DFT results

formula; space group; case; method; remark; result; measured
GeSi3O8; P-4; +2.4% biaxial strain in the (001) plane, other dimensions held; DFT-PBEsol; -; computed Eg^dir 5.046 eV; -
tetragonal CuInHf2O6; #123; -; DFT (LDA); doubtful; electronic density of states near the Fermi level (within about 0.2 eV) 0.259 states/eV per atom; -
CaCdSn2; P4/mmm; -; PBE+SOC; -; electronic density of states near the Fermi level (within about 0.2 eV) 0.416 states/eV per atom; -
GeP (germanium phosphide); -; 2D sheet; DFT-PBEsol; -; direction-averaged hole mass mh (harmonic mean) 0.411 m₀; -
Mo3RuPd2Si3; P3m1; -; DFT-PBE; -; E_form 0.0 eV/atom; -
rock-salt ZnO; Fm-3m; -; AM05; -; average electron effective mass 0.16 m₀; ZnO (wurtzite, P63mc): electron mass 0.27 m_e
calcite-type scandium borate; -; +2.4% shear strain between [0001] and [1-100]; vdW-DF-cx; -; computed Eg^dir 4.304 eV; -
monoclinic YScInN3; #12; C2/m order with 71% unlike pairs; rSCAN; doubtful: it includes the strain energy of another functional's geometry; E_form -1.3 eV/atom; -
monoclinic HfTiO4 (hafnium titanate); #7; +0.5% uniaxial strain along [100]; DFT-PBE; -; "total energy per atom referenced to zero strain 0.186 meV/atom; longitudinal stress in uniaxial tension (+) or compression (−) 1.284 GPa"; -
tetragonal lead titanate; -; +2.4% biaxial strain in the (100) plane; GW (G0W0@LDA); -; computed band-gap energy 3.6 eV; -
tetragonal SrSe2; #139; -; PBE+D3(BJ); -; "mass per unit volume 4.776 g/cm3; ⟨dNN⟩ 2.689 Å; unit cell dimension a 4.134 Å; cell length c 9.989 Å; average nearest-neighbor distance at the 8-coordinate Sr site 3.170 Å"; -
tetragonal CoPdSi2; #123; -; DFT-PBEsol; -; volume 12 Å³ per atom; -